DFT-LDA gives a two-dimensional (2D) nanosheet of ZrSSe (2L, θ = 180°, S atop S) a binding energy of the two layers of 0.184 J/m².